{"formula": "Ba4Au3Zn", "sg": "Pmm2", "case": "Ga substituting for Zn, 1 in 4", "xc": "HSE", "ΔE_sub [eV]": -0.33}
{"formula": "Ag4Cu3Al", "sg": "P3m1", "case": "Zn substituting for Al, 1 in 4", "xc": "r²SCAN", "ΔE_sub [eV]": 0.01}
{"formula": "orthorhombic Mg₂CuGa₈", "sg": "#65", "case": "point defect In_Ga (site 1 of 3), 1 in 24", "xc": "PET-OMAD-S (machine-learned potential)", "ΔE_sub [eV]": 0.12}
{"formula": "YGe2NbO8", "sg": "I-4m2", "case": "Bi substituting for Ge (site 1 of 2), 1 in 6", "xc": "LDA", "remark": "doubtful: it includes the strain energy of another functional's geometry", "ΔE_sub [eV]": 4.24}
{"formula": "CaNi2Zn3", "sg": "P6/mmm", "case": "Cu substituting for Ni, 1 in 12", "xc": "r2SCAN+rVV10", "remark": "doubtful: it includes the strain energy of another functional's geometry", "ΔE_sub [eV]": 0.31}
{"formula": "aluminum antimonide", "case": "point defect Na_Al, 1 in 16", "xc": "r2SCAN+rVV10", "ΔE_sub [eV]": 1.88}
{"formula": "delta-AuSn", "sg": "#194", "case": "point defect Li_Au, 1 in 16", "xc": "r²SCAN", "ΔE_sub [eV]": -0.47}
{"formula": "normal spinel magnesium aluminate", "case": "point defect Hg_Al, 1 in 16", "xc": "GGA-PBEsol", "ΔE_sub [eV]": 9.26}
{"formula": "monoclinic La₄Au₃Ag", "sg": "#6", "case": "point defect Hf_La (site 4 of 4), 1 in 16", "xc": "HSE", "ΔE_sub [eV]": 1.47}
{"formula": "Li3SrNb4O12", "sg": "Im-3", "case": "S substituting for O, 1 in 24", "xc": "vdW-DF-cx", "remark": "doubtful: it includes the strain energy of another functional's geometry", "ΔE_sub [eV]": 4.10}
{"formula": "tetragonal CaGa₄", "sg": "#139", "case": "point defect La_Ca, 1 in 9", "xc": "r2SCAN+SOC", "remark": "doubtful: it includes the strain energy of another functional's geometry", "ΔE_sub [eV]": -0.81}
{"formula": "orthorhombic sodium aurate", "sg": "#63", "case": "point defect Co_Au, 1 in 8", "xc": "GGA-PBEsol", "ΔE_sub [eV]": -1.80}
{"formula": "Ti₂AlC MAX phase", "case": "point defect Bi_Ti, 1 in 16", "xc": "PET-OMAD-S (machine-learned potential)", "ΔE_sub [eV]": 4.90}
{"formula": "orthorhombic Ca₂Ag₄ZnGa₃", "sg": "#21", "case": "point defect Ge_Ga (4-fold site), 1 in 9", "xc": "HSE", "remark": "doubtful: it includes the strain energy of another functional's geometry", "ΔE_sub [eV]": 0.25}
{"formula": "TaCr2", "sg": "Fd-3m", "case": "Pb substituting for Cr, 1 in 16", "xc": "MACE-MPA-0 (machine-learned potential)", "ΔE_sub [eV]": 2.63}
{"formula": "monoclinic Ag₂HgSiSSe₃", "sg": "#8", "case": "point defect As_S, 1 in 4", "xc": "r²SCAN", "ΔE_sub [eV]": 1.49}
{"formula": "tetragonal digallium pentatelluride", "sg": "#87", "case": "point defect In_Ga, 1 in 8", "xc": "r²SCAN", "ΔE_sub [eV]": -0.03}
{"formula": "orthorhombic V₃Pd₄", "sg": "#65", "case": "point defect Zn_Pd (15-fold site), 1 in 16", "xc": "GGA-PBEsol", "ΔE_sub [eV]": -0.40}
{"formula": "tetragonal zinc selenide", "sg": "#136", "case": "point defect Sb_Se, 1 in 16", "xc": "r2SCAN+SOC", "remark": "doubtful: it includes the strain energy of another functional's geometry", "ΔE_sub [eV]": 2.75}
{"formula": "hexagonal La₃ZnAlS₇", "sg": "#173", "case": "point defect Ca_La, 1 in 12", "xc": "PET-MAD-S 1.6 (machine-learned potential)", "ΔE_sub [eV]": 1.65}
{"formula": "LiNbO2", "sg": "P63/mmc", "case": "Sn substituting for Nb, 1 in 8", "xc": "AM05", "remark": "doubtful: it includes the strain energy of another functional's geometry", "ΔE_sub [eV]": 6.55}
{"formula": "Fe2Si", "sg": "P-62m", "case": "Co substituting for Fe (13-fold site), 1 in 18", "xc": "r²SCAN", "ΔE_sub [eV]": 0.17}
{"formula": "BeGeAs2", "sg": "I-42d", "case": "Se substituting for As, 1 in 20", "xc": "r2SCAN+D3(BJ)", "ΔE_sub [eV]": 0.69}
{"formula": "tetragonal HfRhNiZn", "sg": "#119", "case": "point defect Zr_Hf, 1 in 8", "xc": "r2SCAN+SOC", "ΔE_sub [eV]": 0.14}
{"formula": "tetragonal La₂PtN₂", "sg": "#139", "case": "point defect As_N, 1 in 10", "xc": "r2SCAN+rVV10", "ΔE_sub [eV]": 1.80}
{"formula": "tetragonal diiron boride", "sg": "#140", "case": "point defect Ti_Fe, 1 in 16", "xc": "PET-OMat-S (machine-learned potential)", "ΔE_sub [eV]": -0.59}
{"formula": "cubic TiRh₇", "sg": "#225", "case": "point defect Zr_Ti, 1 in 4", "xc": "GGA-PBEsol", "ΔE_sub [eV]": -0.09}
{"formula": "CdZn3Te4", "sg": "P-4m2", "case": "Bi substituting for Te (next to 2 Cd and 2 Zn), 1 in 16", "xc": "LDA", "remark": "doubtful: it includes the strain energy of another functional's geometry", "ΔE_sub [eV]": 1.62}
{"formula": "orthorhombic Zr₃NbC₄", "sg": "#65", "case": "point defect Hf_Zr (site 1 of 2), 1 in 12", "xc": "r²SCAN", "ΔE_sub [eV]": -0.08}
{"formula": "scheelite-type CaMoO4", "sg": "I41/a", "case": "Si substituting for O, 1 in 16", "xc": "HSE", "ΔE_sub [eV]": 6.60}
{"formula": "monoclinic Pt₅Ni₃Si₈", "sg": "#6", "case": "point defect Co_Ni (site 1 of 3), 1 in 6", "xc": "OFR2", "remark": "doubtful: it includes the strain energy of another functional's geometry", "ΔE_sub [eV]": -0.20}
{"formula": "hexagonal Mg₂Ag₃Cd₃", "sg": "#187", "case": "point defect In_Cd, 1 in 9", "xc": "r²SCAN", "ΔE_sub [eV]": 0.04}